Calculated properties

Q: What does DFT (PBEsol) give for tetragonal AuAlTiSe4 in I-4 (same cell size and shape as AgAlTiSe4)?
A: The hole mass (harmonic mean over directions) is 1.038 m_e and the median energy of the optical transitions is 2.667 eV.

Task: estimate the r2SCAN meta-GGA result for triclinic Mg3Zn3S5Se in P1 (ε_[100] = -1.2%, uniaxial).
Answer: hole mass (harmonic mean over directions) 0.672 m_e, energy relative to the unstrained cell 0.703 meV/atom and uniaxial stress, positive in tension -0.834 GPa